First-principles data

## VTaNbC3 (space group P3m1)
DFT (PBEsol) results
elastic stiffness constant C33: 565.2 GPa
elastic stiffness constant C44: 252.4 GPa
Poisson's ratio (Voigt–Reuss–Hill average): 0.225

## ordered In0.5Ga0.5P0.75As0.25 (space group P1), Sn incorporated on the Ga sublattice (Sn_Ga) (site 3 of 4), substitution level 1/8
r²SCAN+rVV10 results
remark: doubtful
calculated maximum bandgap in the neighbourhood of the Fermi energy: 0.309 eV

## RhBr3, S incorporated on the Br sublattice (S_Br) in a sheet, substitution level 1/24
hybrid DFT (HSE06) results
remark: doubtful
IP: 7.13 eV

## RbKPtTe2 (space group Imm2), (100) surface, 4.0 Å film
DFT (r2SCAN) results
surface energy σ: 0.52 J m-2

## CoPt5Cu4 (space group P4/mmm), (110) surface, 7.7 Å film
hybrid DFT (HSE06) results
work function: 5.09 eV

## Na3Ca2TaO6 (001) surface (space group Fddd), 14.6 Å thick film
HSEsol results
electron affinity χ: 0.74 eV

## BeAg2SiSe4 (space group I-4)
SevenNet-l3i5 (machine-learned potential) results
compression modulus: 54 GPa

## Ag3Sn (space group I4/mmm), (100) surface, 6.3 Å film
MS0 results
mean density of states in a window of roughly ±0.2 eV centred on EF: 0.401 states/eV per atom